First-principles data

InAlP2 (P-4m2) with Si on 6.25% of the P sites (1.4×10²¹ cm⁻³), ordered alloy, periodic array of neutral dopants, at the undoped r2SCAN lattice, no spin-orbit coupling by HSE06 on r2SCAN geometries (remark: not checked against measurements; unreliable, as the coarse k-mesh may polarize the carriers falsely; its carriers are neither clearly free nor bound) -> net magnetic moment per dopant 1 μ_B, μ(Si) 0.14 μ_B, mag. moment on the atoms bonded to Si 0.13 μ_B
heavily carbon-doped AlN (P63mc, 6.25% of the aluminum replaced, 3.0×10²¹ dopant atoms/cm³), neutral dopant superlattice, lattice fixed at the undoped r2SCAN value, C_s site, without SOC by r²SCAN (remark: not checked against measurements) -> net magnetic moment per dopant 1 μ_B, μ(C) 0.46 μ_B, mag. moment on the atoms bonded to C 0.09 μ_B
2H-phase MoS2 (P63/mmc) with 2.08% Cl-for-S substitution (dopant concentration 7.7×10²⁰ cm⁻³), no SOC, bulk layered, periodic neutral dopants at the undoped r2SCAN+rVV10 lattice constants, m site by LAK on r2SCAN+rVV10 geometries (remark: not checked against measurements; another form is close in energy, and other methods may prefer it) -> net magnetic moment per dopant 1 μ_B, μ(Cl) 0.07 μ_B, mag. moment on the atoms bonded to Cl 0.96 μ_B
hexagonal ZnO (P63mc) in which Mo substitutes for 1.39% of the Zn (dopant concentration 5.9×10²⁰ cm⁻³), without spin-orbit coupling, r2SCAN cell size and shape kept as before doping, periodically spaced neutral dopants, local point group 3m by r²SCAN (remark: not checked against measurements) -> net magnetic moment per dopant 2.03 μ_B, μ(Mo) 1.64 μ_B, mag. moment on the atoms bonded to Mo 0.14 μ_B